With HSE06 hybrid DFT, we obtain for PuIn intermetallic (#123) a computed band gap of 0.00 eV. With SG4, we obtain for the neutral Se vacancy (V_Se) (site 3 of 4) in ordered In0.75Ga0.25Se (#160) (32 atoms per supercell, pure elements as reference) (remark: doubtful: it includes the strain energy of another functional's geometry) a formation energy of 2.51 eV. With HSE06 hybrid DFT, we obtain for the neutral Pd vacancy (V_Pd) (next to 8 Pd and 4 Sr) in SrTiPd6 intermetallic (#123) (calculated in a cell of 32 atoms) a density of states within about 0.4 eV of the Fermi level of 0.302 states/eV per atom. With optB88-vdW, we obtain for the (010) surface of TiHf2NbO8 (Cmmm) (10.2 Å film) (remark: doubtful) a work function of 4.04 eV. Calculations on the lanthanum gold aluminum silicide La3AuAl3Si2 (#189) with DFT (PBEsol) yield a volume of 22.0 Å³/atom. Calculations on the (110) surface plane of TaCu intermetallic (#129) (t_film = 7.9 Å) with AM05 yield a work function of 3.95 eV. Calculations on the (110) surface plane of rubidium uranium gold telluride RbUAuTe3 (#63) (t_film = 4.2 Å) with DFT (PBEsol) yield a net magnetic moment of 0.33 μB/atom. Calculations on Ni replacing Cd (Ni_Cd) in cinnabar-type CdTe (#152) (1/12 substitution) with DFT (PBEsol) (remark: doubtful: the moment doesn't fit the electron count, so bands are partly filled on this k-mesh) yield a computed gap between filled and empty levels of 0.000 eV. Calculations on the neutral Al vacancy (V_Al) (site 1 of 5) in Al5 In1 P4 Sb2 (#156) (48 atoms per supercell, pure elements as reference) with r²SCAN+SOC (remark: doubtful: it includes the strain energy of another functional's geometry) yield a formation energy of 3.68 eV. Calculations on Au replacing Ag (Au_Ag) (4-fold site) in calcium silver fluoride CaAg5F8 (#82) (1/10 substitution) with r2SCAN meta-GGA yield a density of states within about 0.4 eV of the Fermi level of 0.208 states/eV per atom. With DFT (PBEsol), we obtain for the (100) surface plane of LaRhPdGa2 intermetallic (#129) (t_film = 8.7 Å) a work function of 3.94 eV. Calculations on PbSnS2 (P-3m1) with r2SCAN meta-GGA yield a volume of 25.6 Å³/atom.